{"compound": "monoclinic FrAsSe3", "space_group": "P2_1", "method": "DFT-r2SCAN", "electron effective mass [electron masses]": 0.73}
{"compound": "monoclinic Mo2Se3Te", "space_group": "C2/m", "system": "two-dimensional structure, 1 layer", "method": "r²SCAN+D3(BJ)", "remark": "doubtful", "ionization energy [eV]": 5.62}
{"compound": "In2SnBr2I2", "space_group": "C2/m", "system": "(110) surface, 12.4 Å film", "method": "DFT-HSE06", "ionization energy [eV]": 5.87}
{"compound": "Ba3Cu2Si4", "space_group": "C2/m", "system": "neutral Si-on-Cu antisite, 27-atom cell, from the pure elements", "method": "DFT-PBEsol", "formation energy [eV]": -0.69}
{"compound": "rhombohedral VTiCN", "space_group": "R3m", "method": "DFT-PBEsol", "density of states within about 0.4 eV of the Fermi level [states/eV per atom]": 0.486}
{"compound": "monoclinic PbZr3O7", "space_group": "P2_1/m", "system": "P on the O site (site 6 of 7), 1 in 28", "method": "DFT-PBEsol", "calculated widest gap near the Fermi level [eV]": 1.730, "calculated gap between filled and empty levels [eV]": 0.455}
{"compound": "tetragonal Hf3Ti4N7", "space_group": "I4mm", "system": "C on the N site (site 1 of 7), 7.14% C", "method": "OFR2", "density of states within about 0.4 eV of the Fermi level [states/eV per atom]": 0.378}
{"compound": "hexagonal CaIn2(11-20) surface", "space_group": "P6_3/mmc", "system": "9.7 Å film", "method": "DFT-r2SCAN", "surface energy [J/m²]": 0.88}
{"compound": "monoclinic CsRbK2Pt2Te4", "space_group": "C2", "method": "DFT-HSE06", "volume [Å³ per atom]": 35.4}
{"compound": "CrPd5Te", "space_group": "P4/mmm", "system": "S substituting for Te, 1 in 4", "method": "DFT-PBEsol", "remark": "not the ground state", "substitution energy [eV]": 0.55}
{"compound": "CoSn4", "space_group": "Ccce", "system": "(010) surface, 17.2 Å film", "method": "DFT-HSE06", "remark": "doubtful", "density of states within about 0.2 eV of the Fermi level [states/eV per atom]": 0.288}
{"compound": "tetragonal Hf4RhIn", "space_group": "P4/mmm", "method": "PET-OMat-S (machine-learned potential)", "bulk modulus [GPa]": 114}
{"compound": "orthorhombic Ba6Mg2In", "space_group": "Fmmm", "system": "neutral Ba vacancy (next to 9 Ba, 2 In and 2 Mg), 27-atom cell, from the pure elements", "method": "DFT (LDA)", "remark": "doubtful: it includes the strain energy of another functional's geometry", "formation energy [eV]": 2.12}
{"compound": "hexagonal CaHSBr(11-20) surface", "space_group": "P6_3mc", "system": "4.3 Å film", "method": "DFT-r2SCAN", "surface energy [J/m²]": 0.29}
{"compound": "ZrHgS2", "space_group": "C2/c", "system": "(100) surface, 6.2 Å film", "method": "DFT-r2SCAN", "electron affinity [eV]": 4.35}
{"compound": "monoclinic CsInBr2(001) surface", "space_group": "C2/c", "system": "6.7 Å film", "method": "DFT-PBEsol", "mean distance to the nearest neighbour [Å]": 3.063, "distance between the film's outermost nuclei [Å]": 3.710, "shortest distance between two atoms [Å]": 2.900}
{"compound": "InNbO4", "space_group": "Pnc2", "method": "TM", "calculated widest gap near the Fermi level [eV]": 3.475, "calculated gap between filled and empty levels [eV]": 3.475}
{"compound": "tetragonal K3VO4 (tripotassium vanadate)", "space_group": "I-42m", "system": "(100) surface, 11.1 Å film", "method": "DFT-HSE06", "ionization energy [eV]": 5.51}
{"compound": "LiCa2NSe", "space_group": "P4/mmm", "system": "Ge substituting for N, 1 in 8", "method": "DFT-PBEsol", "remark": "doubtful", "substitution energy [eV]": 4.10}
{"compound": "tetragonal Fe2Ge3", "space_group": "P-4c2", "system": "neutral Fe vacancy (site 2 of 3), 40-atom cell, Ge-rich", "method": "SevenNet-l3i5 (machine-learned potential)", "formation energy [eV]": 0.47}
{"compound": "CoPdNi4B2", "space_group": "Pm", "method": "DFT-PBEsol", "magnetic moment [μB per atom]": 0.16}
{"compound": "tetragonal V4MnAl", "space_group": "P4/mmm", "system": "Ti on the vanadium site (next to 4 Al, 1 Mn and 9 V), 1 in 16", "method": "MS0", "density of states within about 0.4 eV of the Fermi level [states/eV per atom]": 1.030}
{"compound": "rhombohedral BaRh2In(10-10) surface", "space_group": "R-3m", "system": "8.0 Å film", "method": "optB88-vdW", "work function [eV]": 3.44}
{"compound": "orthorhombic europium diiodide", "space_group": "Pbca", "system": "Te on the I site (3-fold site), 1 in 16", "method": "MGGAC", "net spin moment of the cell [μB]": 55, "largest spin moment on one atom [μB]": 6.610}